DFT results

r²SCAN predicts that SrAg3GaSe4 (space group P1, triclinic) has a ΔE_f of -0.8 eV per atom.
r²SCAN gives SrY2ZnO5 (space group Pnma, orthorhombic) a ΔE_f of -3.1 eV per atom.
r²SCAN+rVV10 gives V3Tc3MnRu (space group R3m, rhombohedral) a ΔE_f of -0.3 eV per atom.
r²SCAN predicts that CdZn2S3 (space group Cc, monoclinic) has a ΔE_f of -0.9 eV per atom.
r²SCAN+U gives Cu3VO5 (space group P4/nmm, tetragonal) a ΔE_f of -1.2 eV per atom.
r²SCAN+rVV10 gives YBiCoS5 (space group P21) a ΔE_f of -1.0 eV per atom.
r²SCAN+rVV10 predicts that ZrSi2S6 (space group P2_1/c, monoclinic) has a ΔE_f of -1.1 eV per atom.
r²SCAN gives Ba3Tc2O7 (space group I4/mmm) a ΔE_f of -2.5 eV per atom.